{"compound": "Si-doped t-HfO2 (P42/nmc, 6.25% Si on cation sites)", "system": "in-plane cell vectors of the polar phase's (001) plane scaled by -3% biaxial strain, own orientation of lowest energy, one special quasi-random Hf30Si2O64 cell", "method": "r2SCAN+rVV10", "remark": "the tetragonal cell is distorted, and is tetragonal only on average", "mean Born effective charge of Si [e]": 3.91, "mean Born effective charge of Hf [e]": 5.15, "mean Born effective charge of O [e]": -2.54}
{"compound": "a-Ta2O5 (4.7 OH/nm²)", "system": "MoO2Cl2 adsorbed on a full inhibitor layer of butanethiol (bound by BuSH + OH* → C4H9S* + H2O; 3.1 per nm²), less one molecule per cell,, lateral cell area: 1.27 nm²", "method": "transition-state theory on optB88-vdW//r2SCAN+rVV10", "remark": "not checked against measurements; one patch of a glass that a learned potential made; the slab has a lower form; with estimated vibrations", "Arrhenius activation energy of molecular desorption (400 °C) [eV]": 0.99, "log10 of the rate constant of molecular desorption in s⁻¹ (250 °C)": 8.0, "log10 of the rate constant of molecular desorption in s⁻¹ (400 °C)": 10.1, "log10 of the rate constant of molecular desorption in s⁻¹ (550 °C)": 11.5}
{"compound": "ZnO (P63mc) with Al on 6.25% of the Zn sites (2.6×10²¹ cm⁻³)", "system": "periodic array of neutral dopants, at the undoped r2SCAN lattice", "method": "DFT-r2SCAN", "remark": "not checked against measurements", "change from spin-orbit coupling in the Fermi level's depth in the band (undoped host with as many electrons in rigid bands) [eV]": 0.000}
{"compound": "a Si dangling bond (backed by three O) with added NH2 near the interface of SiO2 on the polar faces of 4H-SiC", "system": "4.6 Å into the amorphous SiO2 from interface 1, the Si face, (0001), of 4H-SiC against SiO2", "method": "DFT-HSE06", "remark": "one site in one model; shallow levels aren't counted; a lower structure may be missing", "stable charge across the gap of 4H-SiC [e]": 0.00}
{"compound": "2H-MoS2", "space_group": "P63/mmc", "system": "interstitial N", "method": "DD-RSH-CAM", "remark": "a lower state may be missing; this method missed its lab check on levels", "zero phonon line (electron capture at charge 0) [eV]": 0.79, "relaxation energy (electron capture at charge 0) [eV]": 0.11, "mean phonon energy (electron capture at charge 0) [meV]": 39, "lower bound on the Huang Rhys factor (electron capture at charge 0)": 3.0, "classical barrier to nonradiative capture (electron capture at charge 0) [eV]": 0.99, "emission peak if radiative (electron capture at charge 0) [eV]": 0.67}
{"compound": "gaseous Mn(EtCp)2⁻", "system": "anion of: bis(ethylcyclopentadienyl)manganese", "method": "ωB97M-V//ωB97X-D3(BJ)", "ground-state spin multiplicity": 1}
{"compound": "H-elimination step cyclo[CH2CH2CH2CHCH]* → cyclo[CH2CH2CHCHCH]* + H* on an Rh(111) slab", "method": "optB88-vdW//rev-vdW-DF2", "remark": "the same calculation in rev-vdW-DF2 missed its lab check", "activation barrier from the adsorbed reactant [eV]": 0.55, "energy of the transition state relative to the gas-phase reactant [eV]": -0.90}
{"compound": "interstitial Mo in organosilicate glass (SiCOH) where methyl groups number one-third of the Si atoms", "system": "in charge state +1, E_F = (E_VBM + E_CBM)/2, averaged over the most favourable site per cell", "method": "DD-PBE0 on r2SCAN geometries", "remark": "not checked against measurements; the glass is a bond-switching model", "solution energy (against a free Mo atom) [eV]": -1.58}
{"compound": "aqueous [WO(C6H6O7)(OH)2]", "system": "octahedral, singlet, ligand bound by 1 alcohol O and 2 carboxyl O, protonated at carboxyl O ×2; ligand, in any protonation state: citrate", "method": "ωB97M-V/SMD//B3LYP-D4 with 12 explicit outer waters", "total intrinsic atomic orbital charge on the outer waters [e]": 0.26}
{"compound": "CF2 adsorbed on germanium (100)-(2×1) terminated with one H per dimer atom", "system": "coverage 0.78 per nm², reacted: CHF2 (with H from the surface, on Ge)", "method": "rev-vdW-DF2//r2SCAN+rVV10", "remark": "not checked against measurements; other products may be lower", "reactive adsorption energy from the gas (negative if exothermic) [eV]": -2.57}
{"compound": "adsorbate-free Cu(110)", "system": "etch step NF3(g) → F (on 2 Cu) + NF2 (on 2 Cu) (NF3 breaking its N-F bond), lateral cell area of 1.08 nm²", "method": "r2SCAN+rVV10", "zero-point correction to the activation barrier (from the adsorbed state) [eV]": -0.04, "zero-point correction to the transition-state energy (relative to the separated reactants) [eV]": -0.03, "zero-point correction to the adsorption energy before reaction [eV]": 0.01, "zero-point correction to the reaction energy (from the separated reactants to the product) [eV]": -0.05}
{"compound": "CoCp2 adsorbed on α-quartz SiO2(0001) with 9.7 geminal silanols per nm²", "system": "non-dissociative adsorption, θ = 0.70 nm⁻²", "method": "r2SCAN+rVV10", "net Bader charge on the adsorbate [e]": 0.04, "vacuum level shift on adsorption [eV]": -0.42, "magnitude of the adsorbate's Hirshfeld spin moment [μB]": 0.97}
{"compound": "anti-CdI2-type Ag2F", "method": "RPBE", "lattice constant a [Å]": 3.132, "lattice constant c [Å]": 5.829, "observed": "a = 2.989 Å (anti-CdI2 type)"}
{"compound": "N on O's site in amorphous In-Zn oxide (In:Zn = 1:2)", "system": "at an O site originally bonded to Zn at 1.93 Å, Zn at 2.07 Å, Zn at 2.07 Å, Zn at 2.15 Å, Zn at 2.16 Å", "method": "DD-PBE0", "remark": "a learned potential made the glass; not checked against measurements, and a related check on crystals missed; one site in one model", "transition level below conduction band (+1/-1) [eV]": 0.99, "transition level above valence band (+1/-1) [eV]": 1.70}
{"compound": "amorphous InGaZnO4 with an O vacancy", "system": "168-atom cell, configuration 6", "method": "HSE06 + transition-state theory with r2SCAN prefactors", "remark": "a learned potential made the glass; not checked against measurements", "log10 of the defect's diffusivity in cm²/s (at 100 °C, Fermi level at the conduction band minimum, with trapping at charge 0)": -19.7, "log10 of the defect's diffusivity in cm²/s (at 200 °C, Fermi level at the conduction band minimum, with trapping at charge 0)": -15.8, "log10 of the defect's diffusivity in cm²/s (at 300 °C, Fermi level at the conduction band minimum, with trapping at charge 0)": -13.3, "log10 of the defect's diffusivity in cm²/s (at 400 °C, Fermi level at the conduction band minimum, with trapping at charge 0)": -11.6}
{"compound": "formation of CuH(OH)Cl from CuCl and H2O by gas-phase oxidative addition", "method": "ωB97X-D3(BJ)", "remark": "a species has a lower, rearranged form; a species is a high-lying triplet, not what would really form", "reaction entropy at 298 K and 1 bar [J/(mol K)]": -98.0, "zero-point contribution to the reaction enthalpy [kJ/mol]": -12.0}